Relaxed structures from a DFT study of S substituting for Ti at the coincidence interface of C54 TiSi2(001) with N-terminated wurtzite AlN(000-1)

They can include metastable forms and reference structures, such as a clean host or a free molecule. Learned potentials proposed many of the starting structures, and made any amorphous part.

A periodic cell (Al36N36SSi54Ti26), relaxed in r2SCAN with the first 30 atoms held:
153
Lattice="9.5153 0 0 4.7153 8.2648 0 1.3035 1.5472 25.1302" pbc="T T T"
N 5.257 5.02 20.749
N 11.582 5.033 20.733
N 3.676 2.253 20.753
N 8.428 5.037 20.828
N 9.986 7.765 20.846
N 6.824 7.767 20.883
N 6.841 2.275 20.965
N 10.032 2.282 20.958
N 13.161 7.754 20.977
Al 5.184 3.232 21.401
Al 11.701 3.245 21.384
Al 13.188 5.826 21.388
Al 6.824 5.908 21.403
Al 10.04 5.924 21.361
Al 8.422 8.72 21.412
Al 8.44 3.239 21.493
Al 11.546 8.679 21.51
Al 14.779 8.69 21.547
Si 3.765 4.089 23.588
Si 6.241 5.48 23.874
Si 10.752 5.456 23.879
Si 8.463 9.466 23.87
Ti 6.246 2.646 23.952
Ti 10.914 2.659 24.007
Si 8.569 3.918 23.984
Ti 8.534 6.824 24.014
Ti 13.298 6.858 23.999
Si 6.066 8.249 24.015
Si 11.073 8.272 23.987
Si 13.356 9.537 24.123
Ti 10.855 3.221 0.835
Si 1.409 0.489 0.947
Si 3.658 1.829 0.881
Ti 6.091 3.234 0.946
Si 3.749 4.62 0.934
Ti 8.439 7.352 0.933
Si 6.116 0.484 0.988
Si 8.461 1.833 0.996
Si 8.51 4.623 0.958
Si 6.023 5.972 0.981
Si 10.804 5.963 0.985
Ti 13.213 7.353 1.083
Si 3.781 0.515 3.059
Si 8.516 0.511 3.131
Si 6.061 1.847 3.094
Si 1.307 1.868 3.061
Ti 3.733 3.218 3.057
Ti 8.463 3.247 3.11
Si 6.13 4.631 3.107
Si 10.878 4.591 3.054
Si 3.692 5.93 3.127
Si 8.418 5.987 3.106
Ti 6.079 7.376 3.106
Ti 10.84 7.359 3.108
Ti 2.554 1.196 5.192
Ti 7.32 1.228 5.218
Si 4.958 2.612 5.224
Si 9.719 2.592 5.23
Si 2.508 3.931 5.17
Ti 9.674 5.31 5.212
Si 7.326 6.721 5.245
Si 12.059 6.698 5.19
Si 4.879 8.071 5.227
Si 9.618 8.086 5.211
Si 7.263 3.957 5.252
Ti 4.907 5.308 5.262
Si 2.536 2.686 7.255
Ti 12.129 5.37 7.317
Si 4.99 6.746 7.344
Si 9.651 6.717 7.324
Si 12.081 8.059 7.256
Ti 4.858 1.24 7.357
Ti 9.693 1.152 7.369
Si 7.356 2.604 7.367
Si 9.804 3.919 7.423
Ti 7.325 5.345 7.417
Si 7.239 8.154 7.416
Si 4.797 3.872 7.466
Si 10.973 8.783 9.244
Si 10.858 6.193 9.356
Si 8.42 1.829 9.468
Si 8.727 4.663 9.501
Ti 8.483 7.401 9.542
Ti 13.254 7.395 9.477
Ti 6.262 3.417 9.563
Si 6.125 6.126 9.566
Si 4.018 4.811 9.716
Si 6.079 8.529 9.695
Si 4.173 1.744 9.859
S 2.43 3.068 10.01
Ti 8.407 3.18 11.616
Si 7.301 5.541 11.568
Ti 9.861 5.839 11.617
Ti 11.733 8.642 11.555
Si 9.625 0.841 11.652
Si 12.467 6.014 11.678
Si 5.61 2.519 11.767
Si 9.131 8.537 11.756
Si 10.958 3.518 11.859
N 3.631 5.873 13.425
N 6.785 5.891 13.358
N 5.251 8.655 13.419
N 8.428 8.661 13.445
N 2.062 3.145 13.506
N 5.231 3.085 13.455
N 8.398 3.135 13.68
N 9.959 5.907 13.705
N 11.651 8.609 13.688
Al 5.22 4.957 13.934
Al 6.824 7.725 13.933
Al 3.641 2.214 14.031
Al 6.876 2.156 14.105
Al 9.973 2.203 14.084
Al 8.389 4.965 14.061
Al 11.559 5.007 14.086
Al 10.06 7.725 14.099
Al 13.21 7.707 14.056
N 3.659 2.227 15.921
N 5.242 4.973 15.863
N 6.818 7.739 15.863
N 6.83 2.222 15.995
N 10.019 2.207 15.969
N 8.377 4.985 15.974
N 11.602 4.977 15.972
N 13.208 7.721 15.959
N 9.988 7.762 15.992
Al 2.075 3.14 16.503
Al 5.258 3.146 16.482
Al 8.416 3.147 16.506
Al 3.677 5.903 16.492
Al 6.814 5.915 16.473
Al 9.977 5.913 16.459
Al 5.249 8.648 16.53
Al 8.393 8.651 16.487
Al 11.596 8.653 16.509
N 5.268 3.162 18.375
N 8.434 3.155 18.431
N 11.591 3.155 18.386
N 6.825 5.938 18.368
N 9.994 5.926 18.362
N 13.186 5.932 18.378
N 8.391 8.666 18.38
N 11.598 8.674 18.438
N 14.751 8.675 18.442
Al 3.674 2.241 18.897
Al 5.254 5.004 18.898
Al 8.418 5.011 18.921
Al 11.584 5.01 18.868
Al 9.991 7.753 18.933
Al 6.848 2.248 18.993
Al 10.023 2.249 19.008
Al 13.172 7.749 19.016
Al 6.821 7.756 18.982

A periodic cell (Al36N36SSi54Ti26), relaxed in r2SCAN with the first 30 atoms held:
153
Lattice="9.5153 0 0 4.7153 8.2648 0 1.3035 1.5472 25.1302" pbc="T T T"
N 5.257 5.02 20.749
N 11.582 5.033 20.733
N 3.676 2.253 20.753
N 8.428 5.037 20.828
N 9.986 7.765 20.846
N 6.824 7.767 20.883
N 6.841 2.275 20.965
N 10.032 2.282 20.958
N 13.161 7.754 20.977
Al 5.184 3.232 21.401
Al 11.701 3.245 21.384
Al 13.188 5.826 21.388
Al 6.824 5.908 21.403
Al 10.04 5.924 21.361
Al 8.422 8.72 21.412
Al 8.44 3.239 21.493
Al 11.546 8.679 21.51
Al 14.779 8.69 21.547
Si 3.765 4.089 23.588
Si 6.241 5.48 23.874
Si 10.752 5.456 23.879
Si 8.463 9.466 23.87
Ti 6.246 2.646 23.952
Ti 10.914 2.659 24.007
Si 8.569 3.918 23.984
Ti 8.534 6.824 24.014
Ti 13.298 6.858 23.999
Si 6.066 8.249 24.015
Si 11.073 8.272 23.987
Si 13.356 9.537 24.123
Ti 10.846 3.181 0.839
Si 1.4 0.448 0.948
Si 3.649 1.788 0.892
Si 3.739 4.58 0.936
Ti 8.429 7.312 0.937
Si 6.102 0.443 0.991
Si 8.45 1.788 1
Ti 6.078 3.19 0.95
Si 8.498 4.58 0.957
Si 6.018 5.93 0.983
Si 10.794 5.92 0.986
Ti 13.201 7.312 1.087
Si 3.782 0.463 3.067
Si 8.526 0.462 3.143
Si 1.315 1.806 3.064
Si 6.085 1.794 3.104
Ti 3.74 3.168 3.067
Ti 8.479 3.196 3.109
Si 10.892 4.542 3.06
Si 6.135 4.579 3.103
Si 3.694 5.878 3.132
Si 8.433 5.928 3.098
Ti 6.079 7.327 3.106
Ti 10.851 7.308 3.107
Ti 2.557 1.115 5.212
Ti 7.309 1.12 5.243
Si 4.953 2.512 5.219
Si 9.722 2.497 5.221
Si 2.508 3.843 5.176
Si 7.267 3.871 5.232
Ti 9.679 5.24 5.217
Si 12.08 6.632 5.198
Si 7.327 6.651 5.231
Si 4.87 7.993 5.249
Si 9.611 7.977 5.212
Ti 4.922 5.245 5.252
Ti 4.941 1.114 7.34
Si 2.575 2.544 7.319
Si 7.357 2.529 7.349
Ti 12.144 5.23 7.293
Ti 9.714 1.106 7.382
Si 4.925 3.824 7.385
Si 9.7 3.871 7.369
Ti 7.301 5.273 7.373
Si 4.977 6.68 7.397
Si 9.714 6.651 7.369
Si 12.061 7.92 7.353
Si 7.262 7.983 7.376
Si 10.991 5.763 9.331
Si 6.331 0.666 9.37
Si 3.638 1.871 9.379
Si 8.461 1.811 9.454
Si 8.607 4.628 9.465
Si 6.079 6.03 9.53
Ti 10.815 3.106 9.569
Ti 6.215 3.327 9.556
Si 3.887 4.548 9.551
Ti 8.49 7.339 9.626
Ti 13.251 7.289 9.648
Si 6.149 8.606 9.588
S 10.318 7.957 11.192
Si 9.635 0.772 11.507
Ti 8.36 3.184 11.536
Si 7.347 5.603 11.546
Ti 9.952 5.562 11.538
Si 3.767 0.773 11.668
Si 4.895 3.017 11.713
Si 12.72 5.844 11.715
Si 2.334 3.577 11.787
N 6.794 5.936 13.343
N 14.712 8.732 13.326
N 5.213 3.179 13.51
N 3.65 5.967 13.484
N 8.349 8.737 13.451
N 2.08 3.218 13.574
N 8.383 3.152 13.562
N 9.972 5.934 13.592
N 11.55 8.706 13.76
Al 6.761 7.772 13.921
Al 9.98 2.273 14.028
Al 5.237 5.038 14
Al 8.392 4.999 14.017
Al 13.118 7.83 14.017
Al 6.823 2.223 14.091
Al 3.64 2.279 14.118
Al 11.554 5.067 14.102
Al 10.004 7.779 14.052
N 6.784 7.781 15.849
N 10.004 2.253 15.93
N 5.237 5.028 15.902
N 8.379 5.017 15.932
N 13.197 7.774 15.935
N 3.656 2.262 15.98
N 6.821 2.303 15.989
N 11.585 5.034 15.982
N 9.931 7.776 15.964
Al 11.564 8.699 16.417
Al 5.256 3.197 16.507
Al 8.409 3.186 16.506
Al 11.571 3.185 16.5
Al 6.816 5.956 16.471
Al 9.96 5.951 16.472
Al 13.18 5.967 16.491
Al 8.366 8.675 16.497
Al 14.737 8.694 16.52
N 5.261 3.188 18.39
N 8.431 3.18 18.427
N 11.578 3.179 18.384
N 9.983 5.947 18.366
N 6.828 5.961 18.365
N 13.179 5.963 18.379
N 8.378 8.682 18.385
N 11.58 8.698 18.399
N 14.741 8.702 18.435
Al 3.666 2.26 18.893
Al 5.249 5.03 18.896
Al 8.414 5.03 18.93
Al 11.579 5.033 18.867
Al 9.987 7.778 18.927
Al 6.841 2.261 18.982
Al 10.017 2.271 19.01
Al 6.811 7.776 18.983
Al 13.154 7.778 19.002

A periodic cell (Al36N36SSi54Ti26), relaxed in r2SCAN with the first 30 atoms held:
153
Lattice="9.5153 0 0 4.7153 8.2648 0 1.3035 1.5472 25.1302" pbc="T T T"
N 5.257 5.02 20.749
N 11.582 5.033 20.733
N 3.676 2.253 20.753
N 8.428 5.037 20.828
N 9.986 7.765 20.846
N 6.824 7.767 20.883
N 6.841 2.275 20.965
N 10.032 2.282 20.958
N 13.161 7.754 20.977
Al 5.184 3.232 21.401
Al 11.701 3.245 21.384
Al 13.188 5.826 21.388
Al 6.824 5.908 21.403
Al 10.04 5.924 21.361
Al 8.422 8.72 21.412
Al 8.44 3.239 21.493
Al 11.546 8.679 21.51
Al 14.779 8.69 21.547
Si 3.765 4.089 23.588
Si 6.241 5.48 23.874
Si 10.752 5.456 23.879
Si 8.463 9.466 23.87
Ti 6.246 2.646 23.952
Ti 10.914 2.659 24.007
Si 8.569 3.918 23.984
Ti 8.534 6.824 24.014
Ti 13.298 6.858 23.999
Si 6.066 8.249 24.015
Si 11.073 8.272 23.987
Si 13.356 9.537 24.123
Ti 10.813 3.144 0.839
Si 3.616 1.756 0.878
Ti 6.046 3.152 0.943
Si 3.707 4.546 0.933
Ti 8.396 7.275 0.932
Si 1.373 0.412 0.953
Si 6.071 0.4 0.988
Si 8.418 1.747 0.998
Si 8.464 4.539 0.958
Si 5.984 5.89 0.979
Si 10.759 5.881 0.982
Ti 13.17 7.275 1.085
Si 3.693 0.423 3.058
Si 1.242 1.76 3.067
Si 6.019 1.75 3.08
Ti 3.653 3.128 3.055
Ti 8.415 3.149 3.109
Si 6.062 4.521 3.103
Si 10.832 4.495 3.064
Si 3.604 5.836 3.126
Si 8.364 5.888 3.083
Ti 6 7.28 3.107
Ti 10.781 7.261 3.106
Si 8.463 0.414 3.153
Ti 2.47 1.066 5.232
Ti 7.213 1.065 5.232
Si 4.865 2.439 5.17
Si 9.626 2.416 5.241
Si 2.414 3.764 5.212
Si 7.173 3.78 5.24
Ti 9.566 5.149 5.197
Ti 4.824 5.177 5.225
Si 7.214 6.573 5.214
Si 11.977 6.551 5.227
Si 9.536 7.936 5.168
Si 4.769 7.922 5.261
Si 9.518 6.579 7.245
Ti 4.753 1.002 7.303
Si 4.833 3.668 7.259
Si 7.087 7.902 7.335
Si 11.949 7.92 7.333
Ti 9.554 1.035 7.422
Si 2.562 2.501 7.45
Si 7.08 2.458 7.428
Si 9.525 3.776 7.355
Ti 12.022 5.134 7.361
Ti 7.183 5.229 7.36
Si 4.838 6.501 7.428
Si 10.612 5.859 9.245
Si 10.728 8.45 9.349
Si 8.156 1.715 9.503
Si 8.446 4.548 9.457
Ti 8.339 7.253 9.479
Ti 10.614 2.984 9.565
Ti 13.099 7.245 9.556
Si 5.954 8.522 9.587
Si 3.34 1.572 9.673
Si 6.001 6.118 9.678
Si 3.177 4.646 9.88
S 4.926 3.333 9.96
Si 9.595 0.835 11.583
Ti 8.464 3.193 11.605
Si 7.251 5.503 11.641
Ti 9.863 6.007 11.567
Ti 11.742 8.823 11.603
Si 9.155 8.663 11.653
Si 5.885 2.855 11.814
Si 11.274 3.831 11.778
Si 12.479 6.12 11.779
N 6.829 5.97 13.411
N 5.306 8.743 13.372
N 8.467 8.776 13.404
N 5.302 3.226 13.474
N 2.132 3.278 13.472
N 3.659 5.987 13.47
N 8.51 3.212 13.671
N 9.972 6.019 13.71
N 11.676 8.724 13.677
Al 6.882 7.817 13.914
Al 3.704 2.318 13.996
Al 5.256 5.072 13.988
Al 6.963 2.269 14.126
Al 10.075 2.289 14.059
Al 8.442 5.044 14.071
Al 11.559 5.112 14.106
Al 10.066 7.835 14.068
Al 13.251 7.828 14.065
N 3.7 2.302 15.9
N 5.264 5.051 15.896
N 6.851 7.81 15.855
N 6.875 2.3 16
N 10.074 2.271 15.952
N 8.41 5.046 15.982
N 11.623 5.052 15.985
N 10.017 7.842 15.979
N 13.236 7.803 15.958
Al 2.117 3.207 16.5
Al 5.29 3.213 16.485
Al 8.467 3.21 16.509
Al 3.697 5.978 16.501
Al 6.848 5.984 16.475
Al 9.999 5.99 16.459
Al 5.287 8.715 16.529
Al 8.422 8.724 16.478
Al 11.619 8.724 16.512
N 5.286 3.198 18.376
N 8.46 3.191 18.431
N 11.613 3.193 18.382
N 6.844 5.977 18.371
N 10.009 5.97 18.363
N 13.2 5.977 18.384
N 8.407 8.706 18.374
N 11.614 8.714 18.439
N 14.77 8.714 18.441
Al 3.692 2.274 18.898
Al 5.268 5.04 18.896
Al 8.435 5.046 18.922
Al 11.598 5.047 18.868
Al 10.004 7.791 18.934
Al 6.867 2.283 18.994
Al 10.044 2.283 19.01
Al 6.838 7.79 18.983
Al 13.187 7.787 19.019

A periodic cell (Al36N36SSi54Ti26), relaxed in r2SCAN with the first 30 atoms held:
153
Lattice="9.5153 0 0 4.7153 8.2648 0 1.3035 1.5472 25.1302" pbc="T T T"
N 5.257 5.02 20.749
N 11.582 5.033 20.733
N 3.676 2.253 20.753
N 8.428 5.037 20.828
N 9.986 7.765 20.846
N 6.824 7.767 20.883
N 6.841 2.275 20.965
N 10.032 2.282 20.958
N 13.161 7.754 20.977
Al 5.184 3.232 21.401
Al 11.701 3.245 21.384
Al 13.188 5.826 21.388
Al 6.824 5.908 21.403
Al 10.04 5.924 21.361
Al 8.422 8.72 21.412
Al 8.44 3.239 21.493
Al 11.546 8.679 21.51
Al 14.779 8.69 21.547
Si 3.765 4.089 23.588
Si 6.241 5.48 23.874
Si 10.752 5.456 23.879
Si 8.463 9.466 23.87
Ti 6.246 2.646 23.952
Ti 10.914 2.659 24.007
Si 8.569 3.918 23.984
Ti 8.534 6.824 24.014
Ti 13.298 6.858 23.999
Si 6.066 8.249 24.015
Si 11.073 8.272 23.987
Si 13.356 9.537 24.123
Ti 10.831 3.166 0.841
Si 1.388 0.432 0.948
Si 3.636 1.774 0.887
Ti 6.064 3.174 0.947
Si 3.724 4.565 0.938
Ti 8.413 7.297 0.935
Si 6.089 0.424 0.992
Si 8.436 1.771 0.997
Si 8.484 4.564 0.956
Si 6.004 5.914 0.978
Si 10.78 5.905 0.988
Ti 13.188 7.296 1.086
Si 3.75 0.444 3.07
Si 8.494 0.445 3.137
Si 1.29 1.784 3.057
Si 6.042 1.776 3.095
Ti 3.705 3.15 3.066
Ti 8.446 3.177 3.104
Si 10.866 4.52 3.064
Si 6.101 4.556 3.103
Si 3.655 5.863 3.128
Si 8.397 5.911 3.093
Ti 6.048 7.306 3.103
Ti 10.816 7.288 3.111
Ti 2.51 1.075 5.218
Ti 7.265 1.096 5.226
Si 9.667 2.447 5.207
Si 4.918 2.491 5.221
Si 2.472 3.801 5.19
Si 7.223 3.837 5.237
Ti 4.867 5.208 5.239
Ti 9.631 5.21 5.202
Si 7.277 6.611 5.238
Si 12.031 6.603 5.218
Si 4.83 7.957 5.238
Si 9.566 7.951 5.212
Ti 4.841 1.074 7.344
Si 9.71 3.791 7.277
Ti 12.072 5.186 7.317
Si 11.985 7.942 7.33
Ti 9.659 1.065 7.381
Si 2.566 2.498 7.353
Si 7.258 2.455 7.356
Si 4.808 3.786 7.371
Ti 7.22 5.231 7.405
Si 4.852 6.629 7.368
Si 9.673 6.581 7.354
Si 7.188 7.936 7.376
Si 8.558 4.42 9.339
Si 10.771 8.631 9.348
Si 10.88 5.771 9.384
Si 8.336 1.69 9.461
Ti 10.747 3.01 9.525
Ti 6.135 3.236 9.491
Si 5.96 6.069 9.534
Si 3.566 1.798 9.564
Ti 8.491 7.243 9.575
Ti 13.13 7.283 9.584
Si 6.073 8.57 9.582
Si 3.764 4.405 9.706
S 8.894 5.6 11.329
Ti 8.382 3.173 11.523
Ti 11.751 8.924 11.54
Si 9.6 0.842 11.557
Si 6.795 5.439 11.646
Si 9.06 8.956 11.643
Si 11.502 3.85 11.725
Si 12.609 5.906 11.724
Si 5.535 2.752 11.821
N 6.746 5.921 13.398
N 8.435 8.739 13.386
N 5.272 8.75 13.358
N 2.105 3.268 13.467
N 3.66 5.977 13.48
N 5.259 3.2 13.552
N 8.457 3.242 13.585
N 11.629 8.685 13.601
Al 6.833 7.802 13.909
Al 3.653 2.293 14.038
Al 10.03 2.313 14.024
N 9.988 5.997 13.992
Al 13.211 7.814 14.042
Al 6.917 2.257 14.08
Al 5.199 5.035 14.067
Al 8.431 5.047 14.11
Al 11.566 5.096 14.134
Al 10.038 7.811 14.11
N 6.828 7.791 15.843
N 3.667 2.28 15.925
N 10.041 2.274 15.928
N 5.244 5.038 15.941
N 13.208 7.797 15.943
N 6.866 2.282 15.972
N 8.347 5.012 16.005
N 11.656 5.015 16.016
N 9.998 7.889 16.01
Al 9.99 5.981 16.327
Al 5.277 3.187 16.489
Al 8.436 3.193 16.522
Al 11.609 3.194 16.514
Al 6.823 5.971 16.503
Al 13.196 5.974 16.524
Al 5.259 8.714 16.513
Al 8.396 8.714 16.5
Al 11.604 8.727 16.529
N 9.998 5.964 18.314
N 5.278 3.185 18.379
N 8.446 3.181 18.439
N 11.596 3.181 18.394
N 6.83 5.977 18.386
N 13.192 5.98 18.401
N 8.386 8.698 18.387
N 11.607 8.712 18.448
N 14.757 8.711 18.43
Al 3.679 2.267 18.9
Al 5.258 5.033 18.897
Al 8.438 5.048 18.905
Al 11.576 5.048 18.851
Al 9.994 7.772 18.916
Al 6.857 2.277 19.004
Al 10.032 2.277 19.013
Al 6.823 7.787 18.987
Al 13.178 7.785 19.023

A periodic cell (Al36N36SSi54Ti26), relaxed in r2SCAN with the first 30 atoms held:
153
Lattice="9.5153 0 0 4.7153 8.2648 0 1.3035 1.5472 25.1302" pbc="T T T"
N 5.257 5.02 20.749
N 11.582 5.033 20.733
N 3.676 2.253 20.753
N 8.428 5.037 20.828
N 9.986 7.765 20.846
N 6.824 7.767 20.883
N 6.841 2.275 20.965
N 10.032 2.282 20.958
N 13.161 7.754 20.977
Al 5.184 3.232 21.401
Al 11.701 3.245 21.384
Al 13.188 5.826 21.388
Al 6.824 5.908 21.403
Al 10.04 5.924 21.361
Al 8.422 8.72 21.412
Al 8.44 3.239 21.493
Al 11.546 8.679 21.51
Al 14.779 8.69 21.547
Si 3.765 4.089 23.588
Si 6.241 5.48 23.874
Si 10.752 5.456 23.879
Si 8.463 9.466 23.87
Ti 6.246 2.646 23.952
Ti 10.914 2.659 24.007
Si 8.569 3.918 23.984
Ti 8.534 6.824 24.014
Ti 13.298 6.858 23.999
Si 6.066 8.249 24.015
Si 11.073 8.272 23.987
Si 13.356 9.537 24.123
Ti 10.838 3.195 0.842
Si 1.393 0.466 0.95
Si 3.64 1.807 0.892
Ti 6.072 3.207 0.948
Si 3.732 4.594 0.944
Ti 8.423 7.33 0.936
Si 6.096 0.456 0.995
Si 8.441 1.801 0.995
Si 8.492 4.597 0.957
Si 6.013 5.946 0.978
Si 10.788 5.938 0.99
Ti 13.196 7.326 1.089
Si 3.738 0.485 3.077
Si 8.492 0.482 3.14
Si 1.276 1.827 3.067
Si 6.036 1.823 3.096
Ti 3.69 3.191 3.078
Ti 8.441 3.213 3.101
Si 6.086 4.598 3.101
Si 10.859 4.558 3.069
Si 3.641 5.903 3.144
Si 8.392 5.955 3.088
Ti 6.036 7.346 3.105
Ti 10.81 7.328 3.12
Ti 7.257 1.144 5.215
Ti 2.504 1.155 5.224
Si 4.903 2.542 5.219
Si 9.668 2.53 5.228
Si 2.463 3.886 5.217
Si 7.229 3.907 5.212
Ti 9.628 5.277 5.197
Si 7.276 6.683 5.22
Si 12.039 6.668 5.246
Si 9.566 8.018 5.229
Ti 4.874 5.281 5.252
Si 4.817 8.015 5.259
Si 7.222 2.553 7.284
Si 9.604 3.92 7.335
Ti 9.654 1.143 7.406
Ti 4.862 1.151 7.367
Si 2.53 2.559 7.366
Si 4.816 3.865 7.363
Ti 7.211 5.307 7.353
Ti 12.017 5.278 7.381
Si 9.644 6.646 7.363
Si 4.876 6.7 7.416
Si 7.214 7.999 7.365
Si 11.967 8.039 7.38
Si 8.287 1.902 9.381
Si 8.444 4.588 9.405
Ti 10.751 3.183 9.52
Ti 6.104 3.257 9.477
Si 3.858 4.648 9.548
Si 10.8 6.015 9.49
Si 6.139 8.622 9.54
Si 10.76 8.603 9.455
Si 3.559 1.86 9.57
Si 6.051 6.042 9.615
Ti 8.434 7.317 9.587
Ti 13.173 7.427 9.646
Ti 7.086 1.064 11.532
S 9.138 2.595 11.452
Ti 9.849 5.112 11.57
Si 7.347 5.581 11.563
Si 9.047 8.804 11.632
Si 14.459 8.75 11.6
Si 4.997 2.864 11.721
Si 2.61 3.5 11.683
Si 12.568 5.887 11.651
N 6.828 5.897 13.348
N 3.646 5.949 13.43
N 5.283 8.644 13.371
N 8.471 8.663 13.408
N 2.144 3.168 13.48
N 5.274 3.151 13.529
N 10.004 5.879 13.54
N 11.625 8.723 13.51
Al 6.87 7.728 13.928
Al 10.038 2.261 14.039
Al 5.248 5.014 13.973
Al 10.07 7.718 14.015
Al 13.179 7.778 14.018
Al 3.693 2.219 14.077
N 8.433 3.163 14.077
Al 8.415 4.994 14.098
Al 11.587 5.003 14.072
Al 6.861 2.251 14.183
N 6.837 7.756 15.849
N 5.26 5.014 15.888
N 10.022 7.763 15.923
N 13.196 7.769 15.916
N 3.691 2.232 15.952
N 10.119 2.187 15.953
N 11.615 4.997 15.958
N 8.412 5.087 15.999
N 6.792 2.206 16.05
Al 8.457 3.163 16.29
Al 2.106 3.148 16.508
Al 5.264 3.171 16.511
Al 3.683 5.941 16.48
Al 10.007 5.943 16.486
Al 6.837 5.951 16.493
Al 5.271 8.668 16.517
Al 8.422 8.653 16.479
Al 11.592 8.667 16.536
N 5.272 3.183 18.394
N 8.454 3.168 18.367
N 11.609 3.171 18.39
N 10.015 5.946 18.375
N 6.833 5.954 18.381
N 13.193 5.955 18.369
N 8.409 8.666 18.373
N 11.602 8.675 18.45
N 14.759 8.679 18.434
Al 3.685 2.248 18.896
Al 5.26 5.022 18.898
Al 8.431 5.003 18.896
Al 11.599 5.021 18.87
Al 10.001 7.762 18.95
Al 6.876 2.272 18.956
Al 10.02 2.268 18.976
Al 6.83 7.766 18.982
Al 13.182 7.761 19.019

A periodic cell (Al36N36SSi54Ti26), relaxed in r2SCAN with the first 30 atoms held:
153
Lattice="9.5153 0 0 4.7153 8.2648 0 1.3035 1.5472 25.1302" pbc="T T T"
N 5.257 5.02 20.749
N 11.582 5.033 20.733
N 3.676 2.253 20.753
N 8.428 5.037 20.828
N 9.986 7.765 20.846
N 6.824 7.767 20.883
N 6.841 2.275 20.965
N 10.032 2.282 20.958
N 13.161 7.754 20.977
Al 5.184 3.232 21.401
Al 11.701 3.245 21.384
Al 13.188 5.826 21.388
Al 6.824 5.908 21.403
Al 10.04 5.924 21.361
Al 8.422 8.72 21.412
Al 8.44 3.239 21.493
Al 11.546 8.679 21.51
Al 14.779 8.69 21.547
Si 3.765 4.089 23.588
Si 6.241 5.48 23.874
Si 10.752 5.456 23.879
Si 8.463 9.466 23.87
Ti 6.246 2.646 23.952
Ti 10.914 2.659 24.007
Si 8.569 3.918 23.984
Ti 8.534 6.824 24.014
Ti 13.298 6.858 23.999
Si 6.066 8.249 24.015
Si 11.073 8.272 23.987
Si 13.356 9.537 24.123
Ti 10.85 3.227 0.835
Si 1.404 0.499 0.945
Si 3.652 1.838 0.883
Ti 6.087 3.237 0.944
Si 3.745 4.63 0.938
Ti 8.437 7.363 0.932
Si 6.111 0.489 0.99
Si 8.456 1.832 0.995
Si 8.505 4.629 0.953
Si 6.025 5.979 0.975
Si 10.803 5.969 0.985
Ti 13.212 7.362 1.084
Si 1.284 1.869 3.05
Si 3.751 0.525 3.062
Si 8.492 0.526 3.142
Si 6.048 1.853 3.096
Ti 3.702 3.232 3.062
Ti 8.443 3.256 3.097
Si 6.096 4.641 3.096
Si 10.866 4.6 3.058
Si 3.646 5.946 3.138
Si 8.406 5.992 3.087
Ti 6.05 7.384 3.091
Ti 10.815 7.366 3.106
Ti 2.526 1.217 5.201
Ti 7.275 1.217 5.242
Si 4.93 2.633 5.197
Si 9.683 2.597 5.201
Si 2.485 3.935 5.2
Si 7.247 3.983 5.215
Ti 9.659 5.342 5.206
Ti 4.892 5.356 5.249
Si 7.294 6.735 5.208
Si 12.056 6.761 5.223
Si 4.848 8.073 5.235
Si 9.597 8.082 5.212
Ti 9.708 1.236 7.337
Ti 4.848 1.252 7.295
Si 2.573 2.633 7.348
Si 7.218 2.634 7.33
Si 9.643 3.974 7.348
Ti 12.038 5.338 7.311
Si 9.651 6.741 7.329
Si 7.215 8.068 7.326
Si 4.806 3.949 7.368
Ti 7.225 5.377 7.372
Si 4.83 6.813 7.41
Si 12.099 8.076 7.447
Si 5.952 0.669 9.322
Si 8.305 1.901 9.351
Si 10.901 6.052 9.366
Si 1.665 0.616 9.453
Ti 10.735 3.11 9.537
Ti 6.114 3.449 9.534
Si 3.657 4.553 9.527
Si 8.562 4.673 9.464
Si 6.16 6.105 9.573
Ti 8.452 7.369 9.561
Si 3.709 2.06 9.91
S 13.853 7.312 10.785
Ti 8.4 3.123 11.54
Ti 11.764 8.528 11.459
Si 7.326 5.525 11.579
Ti 9.914 5.76 11.578
Si 9.752 0.95 11.669
Si 5.585 2.456 11.748
Si 12.51 5.752 11.707
Si 9.098 8.6 11.712
Si 11.311 3.571 11.858
N 6.797 5.878 13.357
N 8.464 8.636 13.448
N 5.298 8.691 13.414
N 5.278 3.047 13.462
N 3.644 5.832 13.457
N 2.095 3.123 13.576
N 8.443 3.111 13.634
N 11.668 8.574 13.601
N 9.976 5.884 13.682
Al 5.247 4.923 13.943
Al 6.854 7.715 13.933
Al 3.685 2.185 14.049
Al 8.408 4.941 14.043
Al 13.234 7.692 14.037
Al 6.919 2.128 14.073
Al 10.006 2.216 14.119
Al 11.558 4.99 14.122
Al 10.076 7.701 14.077
N 3.685 2.211 15.937
N 5.262 4.956 15.869
N 6.835 7.728 15.862
N 13.224 7.716 15.937
N 6.86 2.199 15.972
N 10.036 2.202 15.991
N 8.394 4.968 15.962
N 11.612 4.97 15.997
N 10.012 7.749 15.977
Al 2.098 3.13 16.513
Al 5.287 3.127 16.48
Al 8.431 3.136 16.515
Al 3.695 5.895 16.488
Al 6.832 5.902 16.469
Al 9.987 5.904 16.466
Al 5.265 8.638 16.531
Al 8.414 8.636 16.488
Al 11.613 8.641 16.515
N 8.442 3.15 18.435
N 11.604 3.148 18.392
N 5.285 3.152 18.373
N 6.837 5.931 18.365
N 9.999 5.922 18.365
N 13.198 5.93 18.375
N 8.402 8.656 18.38
N 11.608 8.666 18.438
N 14.759 8.667 18.441
Al 3.687 2.234 18.897
Al 5.264 4.998 18.896
Al 8.425 5.006 18.926
Al 11.594 5.006 18.867
Al 9.999 7.747 18.938
Al 6.858 2.241 19
Al 10.033 2.244 19.009
Al 6.83 7.749 18.983
Al 13.182 7.743 19.021
